Calculated properties

| Crystal | Space group | System | Theory | Remark | Result |
|---|---|---|---|---|---|
| the gas-phase dissociative electron attachment e⁻ + SnEt3Cl → SnEt3⁻ + Cl | - | - | r2SCAN-D4//ωB97X-D3(BJ) | not checked against measurements | thermochemical threshold at 0 K 2.67 eV |
| gas-phase dissociation BH(NEtMe) → B(NEtMe) + H | - | - | CCSD(T)//ωB97X-D3(BJ) | not checked against measurements | BDE at 0 K 2.90 eV |
| a-In–Ga–Zn–O with cation ratio In:Ga:Zn = 3:1:1 | - | O atom (bonded to 4 In at 2.14 to 2.21 Å), quenched sample no. 1, free of defects | LAK on r2SCAN geometries | such values missed their lab check; a learned potential made the glass | nuclear quadrupole coupling constant C_Q of ¹⁷O 1.11 MHz |
| interstitial H in amorphous In-Ga oxide (In:Ga = 1:1) | - | - | HISS | a learned potential made the glass; not checked against measurements | standard deviation over sites of the lowest single-hop barrier for proton transfer to another O, charge +1 0.31 eV |
| C3H8NO2S⁺ dissolved in water | - | singlet, protonated at amine N, carboxyl O and thiol S; ligand, in any protonation state: L-cysteinate | ωB97M-V/SMD//B3LYP-D4 with 12 explicit outer waters | - | average combined charge of the outer solvating waters in the intrinsic atomic orbital scheme 0.22 e |
| bare monoclinic HfO2(-111) | - | reacted ClF3 (split into ClF (on O) and 2 × F (on Hf)), coverage 0.76 per nm² | r2SCAN on r2SCAN+rVV10 geometries | other products may be lower | change in the vacuum energy level from the adsorbate-free to the adsorbate-covered surface -0.05 eV |
| PO adsorbed on the Al-terminated Al3Ta(110) surface | - | - | rev-vdW-DF2 | - | shortest adsorbate-to-substrate O–Al bond distance 1.78 Å; shortest adsorbate-to-substrate P–Al bond distance 2.35 Å; shortest adsorbate-to-substrate P–Ta bond distance 2.63 Å; O-P bond length of the adsorbed species 1.67 Å |
| NH on clean Ru(0001) | - | not dissociated, surface concentration 0.99E14 cm-2 | r2SCAN+rVV10 | - | E_def(surface) 0.28 eV; ΔE_def of the adsorbate 0.01 eV; interaction energy of the deformed adsorbate and surface -5.57 eV; change in nonlocal dispersion energy on adsorption -0.16 eV; zero-point energy change upon adsorption (ΔZPE) 0.19 eV; maximum harmonic frequency of the adsorbate 3456 cm⁻¹ |
| clean NiSi(010) (Pnma setting, b the shortest axis) | - | surface Si atom (bonded to 4 Ni and Si, and to Br of the adsorbate; 0.1 Å above the adsorbate-free surface's top heavy atom) beside reacted SiBr4 (split into Br3Si (on Ni and Si) and Br (on Si)), coverage 0.89 × 10¹⁴ cm⁻² | r2SCAN+rVV10 | the thin slab distorts; the surface is metastable, as it has a lower form; other products may be lower | d_min(Si–Ni) 2.27 Å; largest bonded Si–Ni distance 2.44 Å; bond distance R(Si–Si) 2.46 Å; surface–adsorbate Si–Br bond length 2.27 Å |
| Zr3Au2Al | No. 227 | at the r2SCAN equilibrium geometry | HSE06 | - | mean Fermi velocity vF 2.47 ×10⁵ m/s |
| clean Mo(110) surface | - | reaction Mo(PhEt)2 → C16H19Mo* + H* (by C-H scission; Mo(PhEt)2 = bis(ethylbenzene)molybdenum) at a full inhibitor layer of aniline (bound by aniline → C6H6N* + ½ H2; 2.6 per nm²), 10 Pa gas pressure, 1.54 nm² cell | transition-state theory on rev-vdW-DF2//r2SCAN+rVV10 | not checked against measurements; a spectator ligand has slipped on or left its metal; an unconfirmed saddle; the inhibitors move aside, over an unknown barrier; with estimated vibrations | activation energy of the reaction from the adsorbed state, from the local Arrhenius slope at 250 °C 2.46 eV; common logarithm of the forward reaction rate coefficient (per second, from the adsorbed state) at 250 °C -11.2 |
| Si dangling bond backed by two O and one Si near the SiO2/Si(001) interface (model 2) | - | 0.9 Å into the amorphous SiO2 from interface 1, total charge 0, reaction: Si-H + H′2 → Si-H′ + HH′ | r2SCAN + harmonic transition-state theory | one path at one site in one model; only H's modes are counted; no tunnelling; the same calculation in HSE06 missed its lab check | forward kinetic isotope effect, kH/kD, at 125 °C 2.1; forward kinetic isotope effect, kH/kD, at 400 °C 2.1; kH/kD for the reverse reaction at 125 °C 1.9; kH/kD for the reverse reaction at 400 °C 2.0 |
| B-doped antipolar orthorhombic Pbca ZrO2 with 6.25% B on the cation sites and 1.56% charge-compensating O vacancies on the O sites | - | 0 GPa, Zr30B2O63 quasirandom supercell, single configuration | PBEsol | not checked against measurements | ΔE relative to the polar Pca2_1 phase -3.0 meV per formula unit |
| the second intermediate in the aqueous cleavage of the Si-O bond of SiF3-OSi(CH3)3 (a cluster model of a silylated oxide or low-k film) by H3PO4 | - | 3 further explicit waters, etchant at 1 mol/L, associative path; at this point: adduct | B3LYP-D4/C-PCM | - | Si–O distance to the leaving group 1.740 Å |
| wurtzite Al0.83Sc0.17N with Lu on 12.5% of the cation sites | - | stress-free, one quasi-random Al34Sc8Lu6N48 cell, single domain | r2SCAN | not checked against measurements | piezoelectric stress coefficient e33 2.22 C m⁻²; piezoelectric stress coefficient e31 -0.71 C m⁻²; piezoelectric stress coefficient e15 -0.25 C m⁻²; effective piezoelectric stress coefficient e31,f of a clamped film -1.93 C m⁻² |
| the gas-phase dissociative electron attachment e⁻ + SnCl4(py) → SnCl3(py)⁻ (as loosely held pieces) + Cl | - | py: pyridine | B2GP-PLYP-D3(BJ)//ωB97X-D3(BJ) | not checked against measurements | thermochemical threshold at 0 K -0.30 eV |
| clean Si(100)-p(2×2) with buckled dimers | - | surface Si atom (bonded to 2 Si, and to F and N of the adsorbate; 0.4 Å below the adsorbate-free surface's top heavy atom) beside reacted NF3 (split into N (on Si) and 3 × F (on Si)), coverage 0.85 × 10¹⁴ cm⁻² | r2SCAN on r2SCAN+rVV10 geometries | other products may be lower | atoms-in-molecules (AIM) charge on Si in the ground state 1.40 e; final-state Bader charge of Si, including the core-hole charge 0.81 e |
| VN | No. 187 | hydrogen trapped by the vanadium vacancy, nearest neighbors of H: 1 N | PBEsol on rescaled r2SCAN geometries | not checked against measurements | ZPE-uncorrected E_bind(H_i–vacancy) with attraction taken as positive 0.58 eV; zero-point-corrected vacancy binding energy E_bind of interstitial H (ZPE from r2SCAN, positive when binding is favorable) 0.59 eV |
| fluorine substituting for oxygen in amorphous InGaZnO4 with a low density of 5.53 g/cm³ | - | O site with d(O–Zn) = 1.82 Å, d(O–Ga) = 1.90 Å and d(O–In) = 2.21, 2.49 Å in the defect-free cell, εF at CBM, μ = ½E(F2) and ½E(O2) | HSE06 | a learned potential made the glass; not checked against measurements; one site in one model | formation energy of the defect in the +1 charge state -0.01 eV |
| the gas-phase silylation Cu(acac)2 + SiH4 → Cu(SiH3)(acac) + Hacac | - | Hacac: acetylacetone (enol), acac: acetylacetonate | transition-state theory with Eckart tunneling on ωB97M-V//ωB97X-D3(BJ) | not checked against measurements | decadic logarithm of the fraction of reactive collisions in the infinite-pressure limit at 100 °C -24.2; decadic logarithm of the fraction of reactive collisions in the infinite-pressure limit at 200 °C -19.8; decadic logarithm of the fraction of reactive collisions in the infinite-pressure limit at 300 °C -16.9; decadic logarithm of the fraction of reactive collisions in the infinite-pressure limit at 400 °C -14.8 |
| amorphous In-Ga-Zn oxide (In:Ga:Zn = 10:1:1) | - | Ga atom (bonded to 5 O; 3.41 Å from the defect) at interstitial H (charge -1; as H on metal; nearest metals In at 2.0 Å, In at 2.0 Å, In at 2.5 Å, In at 3.0 Å and Zn at 3.1 Å) | LAK on r2SCAN geometries | such values missed their lab check; a learned potential made the glass; usually not the lowest form at this charge | ⁷¹Ga quadrupolar coupling constant C_Q 12.6 MHz |
| alpha-GaN | - | fluorine substitutional on nitrogen, overall spin moment 1 μB when the defect charge is +1, 0 μB when it is 0 | DD-r2SCAN + one-dimensional multiphonon theory with HSE06 coupling | one charge is never the lowest (negative U); near or past the s-wave limit, so it only shows fast capture; such values missed their lab check badly, and real capture can be far faster | direct NMP electron capture cross section, 300 K, charge state +1 5.4e-12 cm² |
| reaction SiH3SiH2SiH2* → SiH3SiH2* + SiH2* on Ni-terminated δ-Ni2Si(100) (axes b < a < c) | - | - | harmonic transition-state theory on RPBE//rev-vdW-DF2 | a bond is so stretched that an adsorbate may be little more than its pieces; only an estimate, as no saddle converged | log10 of the site-normalized backward rate constant in s⁻¹ at unit coverages, 300 °C 5.9 |
| amorphous Si3N4 with 4.3 NH2 and 4.3 NH per nm² | - | reaction N-H* + HfCl4 → N-HfCl3* + HCl (first ligand exchange), lateral cell area of 1.16 nm² | r2SCAN+rVV10 | this method missed its lab check on barriers; a lower path may exist; its edge-sharing tetrahedra may be unusually reactive; one patch of a glass that a learned potential made | activation barrier from the adsorbed state 1.20 eV; TS energy vs. separated reactants -0.87 eV; reverse barrier from an intermediate 0.29 eV; overall energy barrier including desorption (largest rise from any state to a later one) 1.50 eV |